reaction Co(CH2CHCH2)* → Co* + CH2CHCH2* on Co/Si-terminated CoSi(100) precovered with 15.4 Si per nm², lateral cell area: 1.17 nm²
functional: RPBE//rev-vdW-DF2
remark: this method puts whole depositions too far uphill; the surface itself rearranges; the layer rearranges into a higher form than its reference, and a lower one may exist
surface reaction energy ΔE, each adsorbate in its own cell: -0.77 eV

PF2O* → PF2* + O* on Rh(211)
functional: rev-vdW-DF2
remark: not checked against measurements
surface reaction energy ΔE, each adsorbate in its own cell: 0.32 eV

W(110) whose terrace holds 5.3 Cl atoms per nm², etch step *WOCl + *Cl → WOCl2(g) (the W is an adatom, and takes Cl from the terrace), A = 1.13 nm² per surface cell
functional: r2SCAN+rVV10
remark: not checked against measurements
ΔE_rxn before desorption of the products: 0.68 eV
reaction energy to the most stable adsorbed product state found: 0.16 eV

conversion of the ring substituent CH(CH2)(CH3) to CH(CH2)2 in adsorbed cyclo[C(CH(CH2)(CH3))CHCC(CH3)(O)CHCH] by O*, with formation of OH*, on Ru(10-15)
functional: RPBE//rev-vdW-DF2
remark: not checked against measurements
surface reaction energy ΔE, each adsorbate in its own cell: 0.72 eV

clean Si(001)-(2×1) apart from the reaction site, reaction SiHCl2* → SiCl2* + H* (decomposition of an adsorbed fragment; the group's H moves to a surface Si atom that is three or more bonds from its site, and its Si atom bonds to a surface Si atom that is two bonds from its site) at the two atoms of one dimer (Si-SiHCl2 and Si-H), lateral cell area of 2.36 nm²
functional: rev-vdW-DF2//r2SCAN+rVV10
remark: not checked against measurements
reaction energy ΔE: -0.85 eV

otherwise H-covered Si(110), reaction SiCl3* + H* → SiCl2* + HCl(g) (elimination from an adsorbed fragment; the group's Cl leaves with the other site's H, and its Si atom bonds to that site) at two bonded surface atoms (Ge-SiCl3 and Ge-H), 1.25 nm² cell
functional: HSE06-D3(BJ)//r2SCAN+rVV10
remark: not checked against measurements
reaction energy to the separated products: 2.38 eV
reaction energy (to the adsorbed products, before desorption): 2.17 eV
desorption energy of the gas-phase product: 0.22 eV

otherwise clean Ge(001) surface in its 2×1 reconstruction under +1.5% in-plane strain, reaction Cl* + H* → HCl(g) (recombinative desorption) at neighbouring atoms of two dimers in one row (Ge-Cl and Ge-H), lateral cell area of 2.64 nm²
functional: rev-vdW-DF2//r2SCAN+rVV10
remark: not checked against measurements
ΔE_rxn (separated products): 1.48 eV
energy of reaction to the adsorbed products (desorption not included): 1.16 eV
desorption energy of the gaseous product: 0.32 eV

BN(CH3)2* → N(CH3)2* + B* on Mo(111)
functional: RPBE//rev-vdW-DF2
remark: not checked against measurements
surface reaction energy ΔE, each adsorbate in its own cell: 0.34 eV

phosphosilicate glass (P/Si molar ratio 0.125, simulated as Si32P4O74), reaction Si-O + HBr → Si-Br + H-O of one molecule with one Si-O bond, one bond chosen as representative, 1.61 Å long, coordination 4 O at the attacked Si and 2 Si at the leaving O, angle at that O 162°
functional: r2SCAN+rVV10
remark: this method missed its lab check on reaction energies; the glass is a bond-switching model; the attacked bond doesn't fully break
ΔE_rxn (vs. free molecule + empty glass, negative = favourable): 1.29 eV

the reaction Al(MeCp)(CH3)2* → Al(MeCp)(CH3)* + CH3* on Al/Sc-terminated Al3Sc(111)
functional: optB88-vdW//rev-vdW-DF2
remark: this method puts whole depositions too far uphill
surface reaction energy ΔE, each adsorbate in its own cell: 0.03 eV

Zr2Al2O7 with an amorphous structure, reaction Al-O + NH3 → Al-NH2 + H-O of one molecule with one Al-O bond, one site chosen for a low-lying TS, bond length 1.85 Å, attacked Al neighbors: 5 O, leaving O neighbors: 1 Al + 3 Zr, angles to the bond: 91°, 101°, 110°
functional: PBE0-D3(BJ) on r2SCAN+rVV10 geometries
remark: the same calculation in r2SCAN+rVV10 missed its lab check on reaction energies; a learned potential made the glass; other bonds change too; the search is unsure in glasses with a metal; the attacked bond doesn't fully break
ΔE_rxn (vs. free molecule + empty glass, negative = favourable): 0.63 eV

CH3NH2(ads) → CH2NH2(ads) + H(ads) on Si-terminated tetragonal MoSi2(112)
functional: optB88-vdW//rev-vdW-DF2
remark: not checked against measurements
surface reaction energy ΔE, each adsorbate in its own cell: 0.02 eV

CH2NCH2* → CH2NCH* + H* on Ir(111)
functional: r2SCAN+rVV10//rev-vdW-DF2
remark: not checked against measurements
surface reaction energy ΔE, each adsorbate in its own cell: -0.25 eV

HfAl2O5 with an amorphous structure, reaction Al-O + HF → Al-F + H-O of one molecule with one Al-O bond, for one representative 1.74 Å Al–O bond, attacked Al coordinated by 4 O, leaving O by 3 Al, at 111° and 133° to the breaking bond
functional: r2SCAN+rVV10
remark: this method missed its lab check on reaction energies; a learned potential made the glass; other bonds change too; the search is unsure in glasses with a metal; the molecule splits at another bond first; the attacked bond doesn't fully break
ΔE_rxn (vs. free molecule + empty glass, negative = favourable): -0.35 eV

SiOCH model surface of methylated a-SiO2 (2.8 Si-CH3/nm², 1.4 OH/nm²), reaction O-H* + Ru(cymene)(chd) → O-Ru(chd)(cymene·H)* (Ru(cymene)(chd) = (1,3-cyclohexadiene)(p-cymene)ruthenium) at a full inhibitor layer of bis(dimethylamino)dimethylsilane (bound by SiMe2(NMe2)2 + H* → SiC4H12N* + C2H7N; 0.7 per nm²), slab cell with a surface area of 1.45 nm²
functional: r2SCAN+rVV10
remark: not checked against measurements; one patch of a glass that a learned potential made; the slab may have a lower form
ΔE, separated reactants → adsorbed products: 0.23 eV

the reaction NH* + O* → OH* + N* on Si-terminated MnP-type RhSi(011) (axes b < a < c)
functional: RPBE//rev-vdW-DF2
remark: not checked against measurements
surface reaction energy ΔE, each adsorbate in its own cell: -0.60 eV

CCN(ads) → CN(ads) + C(ads) on Si-terminated CoSi2(111)
functional: r2SCAN+rVV10//rev-vdW-DF2
remark: not checked against measurements; the surface itself rearranges
surface reaction energy ΔE, each adsorbate in its own cell: 0.67 eV

bare TiN(100), reaction SiMe3(NMe2) → C5H14NSi* + H* (by C-H scission, with the H going to the surface's N; SiMe3(NMe2) = (dimethylamino)trimethylsilane), 1.16 nm² cell
functional: optB88-vdW//r2SCAN+rVV10
remark: not checked against measurements
ΔE, separated reactants → adsorbed products: -0.11 eV

reaction Al(N(CH3)2)2(acac)* → Al(N(CH3)2)(acac)* + N(CH3)2* on Al-terminated RuAl(100), acac: acetylacetonate
functional: r2SCAN+rVV10//rev-vdW-DF2
remark: this method puts whole depositions too far uphill
surface reaction energy ΔE, each adsorbate in its own cell: 0.03 eV

*RhH(PF3)4 → *Rh(PF3)4 + *H on the Al/Rh-terminated RhAl(110) facet
functional: RPBE//rev-vdW-DF2
remark: this method puts whole depositions too far uphill
surface reaction energy ΔE, each adsorbate in its own cell: -0.11 eV

hydroxylated monoclinic HfO2(-111) with 2.3 terminal and 2.3 bridging OH/nm², reaction O-H* + (O)2Hf(C5H5)(NMe2)* → (O)3Hf(C5H5)* + HNMe2 (later ligand exchange; following O-H* + HfCp(NMe2)3 → O-Hf(C5H5)(NMe2)2* + HNMe2 and then O-H* + O-Hf(C5H5)(NMe2)2* → (O)2Hf(C5H5)(NMe2)* + HNMe2; the grafted Hf is bonded to three O of the surface), lateral cell area of 1.31 nm²
functional: r2SCAN+rVV10
remark: not checked against measurements
ΔE_rxn (separated products): 1.47 eV
energy of reaction to the adsorbed products (desorption not included): 0.10 eV
desorption energy of the gaseous product: 1.37 eV

a-TiO2 with an OH site density of 4.1 sites/nm², reaction [C4H12NSi]* + Ru(tmm)(CO)3 → [C4H12NSi]Ru(tmm)(CO)2* + CO (Ru(tmm)(CO)3 = tricarbonyl(trimethylenemethane)ruthenium) at a full inhibitor layer of bis(dimethylamino)dimethylsilane (bound by SiMe2(NMe2)2 + H* → SiC4H12N* + C2H7N; 2.0 per nm²), less one molecule per cell,, slab cell with a surface area of 1.46 nm²
functional: HSE06-D3(BJ)//r2SCAN+rVV10
remark: not checked against measurements; one patch of a glass that a learned potential made
ΔE, separated reactants → adsorbed products: 0.91 eV
overall reaction energy, separated reactants to separated products: 1.20 eV

Al(CH2CHCH2)(CH3)2* dissociation into Al(CH3)2* and CH2CHCH2* on the Al/Co-terminated CoAl(110) surface
functional: optB88-vdW//rev-vdW-DF2
remark: this method puts whole depositions too far uphill; a bond is so stretched that an adsorbate may be little more than its pieces
surface reaction energy ΔE, each adsorbate in its own cell: 0.00 eV

a-Ta2O5 with an OH site density of 4.7 sites/nm², reaction Hf(NMe2)4 → HfC8H24N4(H2)* (in which the surface's O-H bond parts, with what it took from the surface in brackets; Hf(NMe2)4 = tetrakis(dimethylamido)hafnium) at a full inhibitor layer of trimethoxy(propyl)silane (bound by Si(nPr)(OMe)3 + H* → SiC5H13O2* + CH4O; 1.6 per nm²), less one molecule per cell,, slab cell with a surface area of 1.27 nm²
functional: ωB97M-V//r2SCAN+rVV10
remark: not checked against measurements; one patch of a glass that a learned potential made; the slab has a lower form
ΔE, separated reactants → adsorbed products: -2.08 eV